Calculated properties

Sn3TeSeI2 (Cm); hybrid DFT (HSE06); average distance from Se to its 5 nearest neighbors 2.981 Å; average distance from Te to its 5 nearest neighbors 3.117 Å
SnCa₂Se₂S₂ (Pbam); hybrid DFT (HSE06); average distance from Se to its 5 nearest neighbors 2.975 Å